gas-phase dissociation InMe2(OH2) → InMe(OH2) + CH3
functional: PBE0-D3(BJ)//ωB97X-D3(BJ)
remark: not checked against measurements
BDE(0 K): 1.16 eV

cleavage of the GeF–I bond in gas-phase GeFI
functional: PBE0-D3(BJ)//ωB97X-D3(BJ)
remark: not checked against measurements
BDE(0 K): 2.94 eV

cleavage of the SnH2(NH2)–H bond in gas-phase SnH3(NH2)
functional: r2SCAN-D4//ωB97X-D3(BJ)
remark: not checked against measurements
BDE(0 K): 2.92 eV

gas-phase dissociation SnCl4(NMe3) → SnCl3(NMe3) + Cl
functional: B2GP-PLYP-D3(BJ)//ωB97X-D3(BJ)
remark: not checked against measurements
BDE(0 K): 3.28 eV

vapor-phase SeBr(NH2) splitting into neutral SeBr and NH2 fragments
functional: ωB97M-V//ωB97X-D3(BJ)
remark: not checked against measurements
BDE(0 K): 2.51 eV

gas-phase dissociation BF3(thf) → BF2(thf) + F, thf: tetrahydrofuran
functional: B2GP-PLYP-D3(BJ)//ωB97X-D3(BJ)
remark: not checked against measurements
BDE(0 K): 7.40 eV

gas-phase dissociation GeH2(py) → GeH(py) + H, py: pyridine
functional: PBE0-D3(BJ)//ωB97X-D3(BJ)
remark: not checked against measurements
BDE(0 K): 2.71 eV

gas-phase dissociation AlCl(OSiMe3) → AlCl + OSiMe3
functional: PBE0-D3(BJ)//ωB97X-D3(BJ)
remark: not checked against measurements
BDE(0 K): 3.65 eV